## Ni0.62Zr0.25Si0.13 metallic glass
DFT-r2SCAN results
remark: a learned potential made the glass
harmonic heat capacity (100 K): 0.227 J/(g K)
harmonic heat capacity (150 K): 0.298 J/(g K)
harmonic heat capacity (200 K): 0.334 J/(g K)
harmonic heat capacity (250 K): 0.354 J/(g K)
harmonic heat capacity (300 K): 0.366 J/(g K)
harmonic heat capacity (400 K): 0.379 J/(g K)

## amorphous Si59B32Al9 oxynitride with 6% N
r2SCAN+rVV10 results
remark: a learned potential made the glass
harmonic heat capacity (500 K): 1.04 J/(g K)
harmonic heat capacity (600 K): 1.11 J/(g K)

## a-Bi0.59Nb0.41O1.91
r2SCAN+rVV10 results
remark: a learned potential made the glass
harmonic heat capacity (100 K): 0.150 J/(g K)
harmonic heat capacity (150 K): 0.207 J/(g K)
harmonic heat capacity (200 K): 0.249 J/(g K)
harmonic heat capacity (250 K): 0.279 J/(g K)
harmonic heat capacity (300 K): 0.301 J/(g K)
harmonic heat capacity (400 K): 0.329 J/(g K)

## Zr0.36Ir0.26Cu0.21Ta0.17 metallic glass
DFT-r2SCAN results
remark: a learned potential made the glass
harmonic heat capacity (100 K): 0.142 J/(g K)
harmonic heat capacity (150 K): 0.168 J/(g K)
harmonic heat capacity (200 K): 0.180 J/(g K)
harmonic heat capacity (250 K): 0.185 J/(g K)
harmonic heat capacity (300 K): 0.189 J/(g K)
harmonic heat capacity (400 K): 0.192 J/(g K)

## a-Te0.47Se0.27Sb0.18As0.08
r2SCAN+rVV10 results
remark: a learned potential made the glass
harmonic heat capacity (500 K): 0.226 J/(g K)
harmonic heat capacity (600 K): 0.227 J/(g K)

## Ni0.67Ca0.16P0.12W0.05 metallic glass
DFT-r2SCAN results
remark: a learned potential made the glass
harmonic heat capacity (500 K): 0.412 J/(g K)
harmonic heat capacity (600 K): 0.416 J/(g K)

## a-Sn0.71Zr0.29O2
r2SCAN+rVV10 results
remark: a learned potential made the glass
harmonic heat capacity (500 K): 0.467 J/(g K)
harmonic heat capacity (600 K): 0.483 J/(g K)

## amorphous C95B5 at 3.021 g/cm³
r2SCAN+rVV10 results
remark: a learned potential made the glass
harmonic heat capacity (500 K): 1.25 J/(g K)
harmonic heat capacity (600 K): 1.43 J/(g K)

## a-Si0.53Y0.3Al0.17O1.77
r2SCAN+rVV10 results
remark: a learned potential made the glass
harmonic heat capacity (500 K): 0.764 J/(g K)
harmonic heat capacity (600 K): 0.805 J/(g K)

## a-Te0.87In0.08Ga0.05
r2SCAN+rVV10 results
remark: a learned potential made the glass
harmonic heat capacity (500 K): 0.200 J/(g K)
harmonic heat capacity (600 K): 0.200 J/(g K)

## a-Si0.75Y0.25O1.88
r2SCAN+rVV10 results
remark: a learned potential made the glass
harmonic heat capacity (500 K): 0.792 J/(g K)
harmonic heat capacity (600 K): 0.838 J/(g K)

## Fe0.45Co0.28B0.15Ta0.12 metallic glass
DFT-r2SCAN results
remark: a learned potential made the glass
harmonic heat capacity (100 K): 0.188 J/(g K)
harmonic heat capacity (150 K): 0.257 J/(g K)
harmonic heat capacity (200 K): 0.297 J/(g K)
harmonic heat capacity (250 K): 0.322 J/(g K)
harmonic heat capacity (300 K): 0.337 J/(g K)
harmonic heat capacity (400 K): 0.355 J/(g K)

## a-Se0.5Ge0.34Te0.16
r2SCAN+rVV10 results
remark: a learned potential made the glass
harmonic heat capacity (500 K): 0.289 J/(g K)
harmonic heat capacity (600 K): 0.291 J/(g K)

## a-Se0.58Ge0.35Ga0.07
r2SCAN+rVV10 results
remark: a learned potential made the glass
harmonic heat capacity (100 K): 0.224 J/(g K)
harmonic heat capacity (150 K): 0.270 J/(g K)
harmonic heat capacity (200 K): 0.292 J/(g K)
harmonic heat capacity (250 K): 0.304 J/(g K)
harmonic heat capacity (300 K): 0.311 J/(g K)
harmonic heat capacity (400 K): 0.318 J/(g K)

## a-Si0.58Ca0.33Zr0.09O1.67
r2SCAN+rVV10 results
remark: a learned potential made the glass
harmonic heat capacity (500 K): 0.856 J/(g K)
harmonic heat capacity (600 K): 0.901 J/(g K)

## Fe0.68B0.18Zr0.14 metallic glass
DFT-r2SCAN results
remark: a learned potential made the glass
harmonic heat capacity (500 K): 0.449 J/(g K)
harmonic heat capacity (600 K): 0.456 J/(g K)

## Co0.59B0.3Ta0.11 metallic glass
DFT-r2SCAN results
remark: a learned potential made the glass
harmonic heat capacity (500 K): 0.400 J/(g K)
harmonic heat capacity (600 K): 0.408 J/(g K)

## a-In0.62Al0.16Ga0.15Sn0.07O1.54
r2SCAN+rVV10 results
remark: a learned potential made the glass
harmonic heat capacity (500 K): 0.476 J/(g K)
harmonic heat capacity (600 K): 0.492 J/(g K)

## amorphous carbon-hydrogen (91 at.% C and 9 at.% H, mass density 2.375 g cm⁻³)
r2SCAN+rVV10 results
remark: a learned potential made the glass
harmonic heat capacity (500 K): 1.32 J/(g K)
harmonic heat capacity (600 K): 1.51 J/(g K)

## a-Ti0.84Te0.16Ox
r2SCAN+rVV10 results
remark: a learned potential made the glass
harmonic heat capacity (500 K): 0.711 J/(g K)
harmonic heat capacity (600 K): 0.738 J/(g K)

## amorphous Si15Ge5Te45S35
r2SCAN+rVV10 results
remark: a learned potential made the glass; the alloy has partly unmixed
harmonic heat capacity (100 K): 0.202 J/(g K)
harmonic heat capacity (150 K): 0.241 J/(g K)
harmonic heat capacity (200 K): 0.265 J/(g K)
harmonic heat capacity (250 K): 0.282 J/(g K)
harmonic heat capacity (300 K): 0.293 J/(g K)
harmonic heat capacity (400 K): 0.305 J/(g K)

## amorphous B32Ge23Zr23Si22 oxide
r2SCAN+rVV10 results
remark: a learned potential made the glass
harmonic heat capacity (500 K): 0.742 J/(g K)
harmonic heat capacity (600 K): 0.785 J/(g K)

## a-Sn0.56Al0.39In0.05O1.78
r2SCAN+rVV10 results
remark: a learned potential made the glass
harmonic heat capacity (500 K): 0.543 J/(g K)
harmonic heat capacity (600 K): 0.565 J/(g K)

## a-Zn0.69Ga0.19Sn0.12O1.22
r2SCAN+rVV10 results
remark: a learned potential made the glass
harmonic heat capacity (500 K): 0.545 J/(g K)
harmonic heat capacity (600 K): 0.561 J/(g K)